Calculated properties

compound; space group; system; theory; remark; result; lab value
RuPdCo; P3m1, trigonal; -; PET-OMat-S (machine-learned potential); -; "C44 75.57 GPa; isotropic Poisson ratio (VRH) 0.291; vL (polycrystal) 5.415 km/s; aggregate shear-wave velocity VS 2.938 km/s; elastic Debye temperature θD 409.9 K"; -
MnAu₃; I4/mmm, tetragonal; -; MACE-MPA-0 (machine-learned potential); not the ground state; "C44 39.83 GPa; isotropic Poisson ratio (VRH) 0.396; vL (polycrystal) 3.208 km/s; aggregate shear-wave velocity VS 1.331 km/s; elastic Debye temperature θD 173.0 K"; -
Ta₂Cd; I4/mmm, tetragonal; -; r²SCAN; -; C44 103.9 GPa; -
SrPbW₂Se₈; I-4, tetragonal; -; PET-MAD-S 1.6 (machine-learned potential); -; "C44 8.67 GPa; isotropic Poisson ratio (VRH) 0.368; vL (polycrystal) 2.752 km/s; aggregate shear-wave velocity VS 1.257 km/s; elastic Debye temperature θD 136.8 K"; -
SrMg₂La; Fm-3m, cubic; -; SOGGA; -; "C44 29.99 GPa; isotropic Poisson ratio (VRH) 0.239; vL (polycrystal) 3.872 km/s; aggregate shear-wave velocity VS 2.268 km/s; elastic Debye temperature θD 235.2 K"; -
HgGaSbTe; R3m, rhombohedral; -; PBEsol; -; "C44 19.25 GPa; isotropic Poisson ratio (VRH) 0.301; vL (polycrystal) 3.282 km/s; aggregate shear-wave velocity VS 1.750 km/s; elastic Debye temperature θD 184.6 K"; -
NaCl-type InP; -; external pressure of 1 GPa; vdW-DF3-opt2; -; "C44 26.10 GPa; isotropic Poisson ratio (VRH) 0.297; vL (polycrystal) 4.750 km/s; aggregate shear-wave velocity VS 2.552 km/s; elastic Debye temperature θD 308.6 K"; "InP (F-43m) at ambient pressure: longitudinal speed of sound 5.16 km/s, transverse speed of sound 3.1 km/s, Debye temperature 425 K; InP (zincblende, F-43m): Poisson's ratio 0.369 (300 K, stress and strain within {111} plane; derived from measured elastic constants, ultrasonic wave velocity)"
Sr₆SiGeO₂; P4/mmm, tetragonal; -; r²SCAN; -; "C44 39.97 GPa; isotropic Poisson ratio (VRH) 0.183; vL (polycrystal) 5.038 km/s; aggregate shear-wave velocity VS 3.139 km/s; elastic Debye temperature θD 348.9 K"; -
PtNi₂CuRu₄; P4mm, tetragonal; -; MACE-MPA-0 (machine-learned potential); -; "C44 156.3 GPa; isotropic Poisson ratio (VRH) 0.317; vL (polycrystal) 5.674 km/s; aggregate shear-wave velocity VS 2.936 km/s; elastic Debye temperature θD 414.0 K"; -
Al₆N₅P; R3, rhombohedral; -; PET-OMAD-S (machine-learned potential); -; "C44 79.82 GPa; isotropic Poisson ratio (VRH) 0.268; empirically estimated Vickers hardness 13.59 GPa; vL (polycrystal) 9.595 km/s; aggregate shear-wave velocity VS 5.403 km/s; elastic Debye temperature θD 786.1 K"; -
Zr2Te; P63/mmc; on the lattice of Ti2Te; PET-OMat-S (machine-learned potential); -; "C44 92.76 GPa; isotropic Poisson ratio (VRH) 0.358; vL (polycrystal) 5.668 km/s; aggregate shear-wave velocity VS 2.663 km/s; elastic Debye temperature θD 327.3 K"; -
MnTe; I4/m, tetragonal; lattice parameters set to NiTe values; PBEsol; -; "C44 46.04 GPa; maximum local spin moment 2.410 Bohr magnetons"; unstrained MnTe (NiAs type, P63/mmc): ordered moment 5 μB (for Mn)
Sr₂Pd₄ZnGe₃; P-4m2, tetragonal; -; SevenNet-0 (machine-learned potential); -; "C44 17.85 GPa; isotropic Poisson ratio (VRH) 0.420; vL (polycrystal) 3.746 km/s; aggregate shear-wave velocity VS 1.393 km/s; elastic Debye temperature θD 172.7 K"; -
Mg₂SnTe₃; P-3m1, trigonal; -; MACE-MPA-0 (machine-learned potential); -; "C44 28.65 GPa; isotropic Poisson ratio (VRH) 0.255; vL (polycrystal) 3.684 km/s; aggregate shear-wave velocity VS 2.114 km/s; elastic Debye temperature θD 227.8 K"; -
GeGaBiSe; P3m1, trigonal; lattice parameters set to GeGaSbSe values; PET-OMat-S+D3(BJ) (machine-learned potential); -; "C44 17.99 GPa; isotropic Poisson ratio (VRH) 0.298"; -
Fe3CoPdCu; P3m1; -; PBEsol; -; "C44 58.73 GPa; isotropic Poisson ratio (VRH) 0.343; vL (polycrystal) 5.590 km/s; aggregate shear-wave velocity VS 2.731 km/s; elastic Debye temperature θD 401.0 K"; -